LiTlS [P3m1]
functional: HSE06
calculated energy gap: 2.0 eV

Ti6Ga2P [P-62m]
functional: PBEsol
B_0: 141 GPa

CaCuO2 [P4/mmm]
functional: HSE06
volume: 12 Å³/atom

RbK4AuBi2 [R-3m]
functional: MACE-MPA-0+D3(BJ) (machine-learned potential)
B_0: 18 GPa

Co2PdAl3 [P-3m1]
functional: LDA (VWN)
magnetization M: 0.1 μB per atom

In4Se5S [Pm]
functional: HSE06
D_calc: 5.302 g/cm^3
average nearest-neighbour interatomic distance: 2.606 Å
cell parameter a: 6.829 Å
lattice parameter b: 3.989 Å
lattice constant c: 10.42 Å
angle β between the conventional lattice vectors a and c: 102.2 °

CaSnO3 [R-3], -3% uniaxial strain along [11-20]
functional: PBEsol
wavenumber of the lowest-lying optical phonon at the Brillouin zone centre (negative if imaginary): 150.9 cm^-1

CaWSeO3 [P1]
functional: HSE06
calculated energy gap: 2.3 eV